Calculations on BaCaMg (space group I4mm) with MS1 yield a near-Fermi-level density of states (DOS, window half-width ≈ 0.2 eV) of 1.081 states/eV per atom and an avg. Fermi velocity v_F of 3.321 10⁵ m/s.
Calculations on Ag4CdN2 (space group R-3m, rhombohedral) with r²SCAN yield a near-Fermi-level density of states (DOS, window half-width ≈ 0.2 eV) of 0.247 states/eV per atom.
With r²SCAN, we obtain for CaPdTe (space group P-6m2, hexagonal) (constrained to the SrPdTe lattice) a near-Fermi-level density of states (DOS, window half-width ≈ 0.2 eV) of 0.204 states/eV per atom, an avg. Fermi velocity v_F of 3.662 10⁵ m/s, an isotropically averaged Drude plasma energy of 1.724 eV, a bare in-plane plasma frequency ω_p,ab of 1.860 eV, an ω_p ∥ c of 1.414 eV and a (ρλ)_avg over directions of 71.23 10⁻¹⁶ Ω m².
With PBEsol+SOC, we obtain for Co3Ga2Al (space group P4/mmm, tetragonal) a near-Fermi-level density of states (DOS, window half-width ≈ 0.2 eV) of 0.630 states/eV per atom.